Calculated properties

The 13 non-hydroxyl O atoms (those within 4 Å of the defect) at interstitial H (charge -1; as a hydroxyl; nearest metals In at 2.6 Å, Zn at 2.6 Å, In at 2.6 Å, In at 2.9 Å and Zn at 2.9 Å) in In-Zn-O in the amorphous phase (In:Zn at. ratio 1:1) was studied in DFT-r2SCAN (remark: not checked against measurements; a learned potential made the glass; metals trap two of the electrons, and in HSE06 such forms are almost never as stable as charge +1; includes a lasting rearrangement of the glass; without the cell's charged background, about 0.2 eV higher per unit of positive charge), where its average initial-state O 1s core-level binding energy shift relative to the same atoms in the defect-free structure equals 0.03 eV.
the bond-breaking step Ir(CH2CHCH2)3* → Ir(CH2CHCH2)2(CH2CHCH)* + hydrogen adatom on iridium (211) with a preadsorbed CO density of 7.7 nm⁻² (in-plane cell area 1.82 nm²) was studied in harmonic transition-state theory on r²SCAN+rVV10//rev-vdW-DF2 (remark: the same calculation in rev-vdW-DF2 missed its lab check on clean surfaces' barriers; may be too fast, as any rise to the separated fragments isn't counted), where its 200 °C forward rate constant, log10(k/s⁻¹) equals 6.3, its 300 °C forward rate constant, log10(k/s⁻¹) equals 7.4 and its 400 °C forward rate constant, log10(k/s⁻¹) equals 8.2.
Within RPBE, the gold–vacancy pair in hcp Co (P6_3/mmc) (most stable configuration on the diffusion path) (remark: a rival form or path lies close; this method missed its lab check) is found to have an Ω_rel of 4.2 Å³.
Within HSE06 on r²SCAN geometries, an O atom (bonded to 2 Ga and 2 Zn; 3.15 Å from the defect) at an O vacancy with one H 2.9 Å away (charge -1; as H on metal; the missing O was bonded to 1 Ga and 2 Zn; the metals nearest to the vacant site are Ga at 1.5 Å, Zn at 1.7 Å, Zn at 1.8 Å, Zn at 2.7 Å and Ga at 3.3 Å) in non-crystalline In–Ga–Zn oxide with [In]:[Ga]:[Zn] = 1:3:6 (remark: such values missed their lab check; a learned potential made the glass; metals trap two of the electrons, and in HSE06 such forms are almost never as stable as charge +1) is found to have an oxygen-17 quadrupolar coupling C_Q of 2.99 MHz.
A C atom (bonded to 3 H and C; one of 2 alike) of intact adsorbed AlMe2(OiPr) on bare (101) surface of anatase TiO2 (surface coverage 0.86 nm⁻²) was studied in r²SCAN ΔSCF on r²SCAN+rVV10 geometries (remark: its lab check passed, but had no case like this), where its EB(C 1s) (adsorbate-free surface E_vac = 0, calibrated to one experimental line) equals 289.74 eV.
A Si atom (bonded to 4 Si at 2.35 to 2.37 Å; 5.6 Å from the defect's centre; 8.6 Å into the Si from the other interface) at interstitial H (charge -1; 7.4 Å into the Si from the interface) in a stack of Al2O3 on Si(001) was studied in r²SCAN ΔSCF on HSE06 geometries (remark: atoms' shifts narrowly missed their lab check; one small model of the interface; the frozen core made Si's shifts 12% too large in test molecules), where its binding-energy shift of the Si 2p photoemission line from its mean position in the defect-free Si interior equals -0.33 eV.
The complex formed by oxygen-site carbon and hafnium-site tantalum in monoclinic HfO2 (charge -2, spin 1/2, on the O site with 4 Hf at a mean 2.20 Å, about C1 symmetry, nucleus: Ta with 1 C at 2.03 Å and 6 O at 2.08 to 2.28 Å, part of the defect and with the most spin) was studied in r²SCAN on HSE06 geometries (remark: transition-metal guests' couplings missed their lab check; the orbital term is left out, and may be large; the isotropic part lacks core polarization; in a test radical the isotropic part was over 25% off the all-electron value), where its ¹⁸¹Ta anisotropic hyperfine parameter b (A∥ = a + 2b) equals -46.0 MHz.
Within r²SCAN+rVV10, one Ar atom in P2O5-SiO2 glass with an atomic ratio Si:P of 8:1 (model composition Si32P4O74) (at one cell's bottleneck, in a ring of 9 Si, 1 P and 10 O atoms, centred 1.56 Å from the nearest atom of the undisturbed glass, closest contact Ar to O 2.63 Å, at the transition state) (remark: the glass is a bond-switching model) is found to have a maximum guest harmonic frequency in the frozen-host approximation of 210 1/cm and a 2nd highest guest harmonic frequency in the frozen-host approximation of 170 1/cm.